Simulation summary

- β-GaS in P6_3/mmc, at the lattice parameters of GaSe: PBE+D3(BJ) calculated min. direct gap 0.893 eV; vs experiment: unstrained GaS (hexagonal, P63/mmc): smallest direct gap 3.05 eV
- LaScTa2O8 in Cm: PBE calculated VBM–CBM gap 3.32 eV
- CrAu4 in I4/m, +1% uniaxial strain along [100]: PBEsol magnetization M 0.76 μ_B/atom
- MnCr3Si4 in R3: MACE-MPA-0 (machine-learned potential) mean atomic volume 12.4 Å³/atom
- Al2PAs in R3m, under 0.5 GPa: PBE (remark: without LO-TO splitting) highest Γ-point phonon frequency 411 cm⁻¹
- Li4CoZnIn2 in R3m: PBEsol mean atomic volume 15.2 Å³/atom
- TiMgO3 in R3m: PBEsol (remark: doubtful: it includes the strain energy of another functional's geometry) heat of formation -2.71 eV atom⁻¹; vs experiment: TiMgO3 (geikielite, rhombohedral, R-3): formation enthalpy -1573 kJ/mol (298 K)
- GaAlN2 in P3m1, -1% biaxial strain in the (0001) plane: r²SCAN mean atomic volume 10.8 Å³/atom